Crystal  Case  Method  e²qQ/h for ⁶⁹Ga [MHz]  Voronoi spin population of the atom [electrons]
GaN  N monovacancy paired with a Sc-on-Ga substitution, charge +2, spin 1/2, about Cs symmetry, nucleus: Ga with 4 N at 1.92 to 2.00 Å, 6.04 Å from the atom with the most spin, mean of 2 alike  DD-PBE0 on HSE06 geometries  18.1  0.003